DFT results

Formula  Space group  System  Functional  Remark  Result
LaAuOS  No. 67  calculated at 600 K  r2SCAN  -  cubic anharmonic force as a percentage of the harmonic force at classical thermal displacements 26; percentage contribution of four-phonon processes to the scattering of heat-carrying phonons 26; tunnelling contribution as a percentage of thermal conductivity 10
HfZr3O8  No. 121  -  r2SCAN  -  high-frequency relative permittivity 4.99; phonon contribution to the static permittivity 58.6; index of refraction 2.23; birefringence Δn 0.126; normal-incidence reflectance below the band gap 0.145; electronic polarisability 18.4 Å³ per formula unit
La3(TeO6)(BO3)  No. 173  calculated at 300 K  r2SCAN  -  50% thermal conductivity accumulation frequency 45 cm-1; 90% thermal conductivity accumulation frequency 129 cm-1
ErCrTeO6  No. 163  calculated at 300 K  r²SCAN+U  -  50% thermal conductivity accumulation frequency 70 cm-1; 90% thermal conductivity accumulation frequency 206 cm-1
Li2UO4  No. 62  holes  HSE06 + spin-orbit coupling  The holes are so heavy that they may hop rather than move in bands, which the calculation assumes  S (600 K, doping 1e+18 cm⁻³) 794 μV/K; S (600 K, doping 1e+19 cm⁻³) 595 μV/K; S (600 K, doping 1e+20 cm⁻³) 397 μV/K; S (600 K, doping 1e+21 cm⁻³) 199 μV/K
LaInO3  P21/m  -  r2SCAN  -  phonon free energy at 50 K 53 meV per atom; phonon free energy at 100 K 51 meV per atom; phonon free energy at 200 K 39 meV per atom; phonon free energy at 298 K 18 meV per atom; phonon free energy at 600 K -85 meV per atom; phonon free energy at 1000 K -278 meV per atom
MnPSe3  No. 12  calculated at 300 K  r²SCAN+rVV10  -  median phonon group velocity (heat-carrying modes, minimum-κ direction) 1.6 km/s; κ-weighted median phonon lifetime for transport along the least conductive direction 53 ps
VO2  No. 15  -  r²SCAN+U  -  dNN(V–O) 1.66 Å
HfTiSnO6  P42nm  -  r2SCAN  -  square root of the c-axis mean-square displacement (MSD) of O at 298 K 0.066 Å; u_rms of O perpendicular to c at 298 K 0.076 Å
Ag2NiF4  No. 55  -  r²SCAN+U  -  phonon free energy at 50 K 39 meV per atom; phonon free energy at 100 K 35 meV per atom; phonon free energy at 200 K 17 meV per atom; phonon free energy at 298 K -10 meV per atom; phonon free energy at 600 K -136 meV per atom; phonon free energy at 1000 K -361 meV per atom
RbOH·H2O  No. 36  -  r2SCAN  -  C11 54.3 GPa; C12 29.1 GPa; C13 10.0 GPa; C22 31.7 GPa; C23 10.6 GPa; C33 48.8 GPa
CaNiPt3O8  No. 166  -  r²SCAN+U  -  highest phonon frequency ω_max 633 cm-1; maximum longitudinal phonon frequency at the Gamma point 633 cm-1; average phonon frequency 385 cm-1; Debye temperature from the first moment of the phonon density of states 738 K; max. phononic bandgap width 0 cm-1; E_ZPE 71.6 meV per atom
ordered Mg0.5Hg0.5Se  No. 8  -  r²SCAN+rVV10  -  theoretical energy gap 1.0 eV
YbAuBi  No. 186  -  PBEsol + spin-orbit coupling  -  ħω_max 15 meV
orthorhombic YbF3  -  calculated at 600 K  r2SCAN  -  phonon frequency below which 50% of the heat is carried for a grain size of 100 nm 63 cm-1; phonon frequency below which 90% of the heat is carried for a grain size of 100 nm 201 cm-1
AlAs  -  CB electrons  r²SCAN + spin-orbit coupling  -  (S²σ/τ)_max at T = 900 K subject to abs(S) ≥ 100 μV/K 46 ×10¹⁰ W/(m K² s)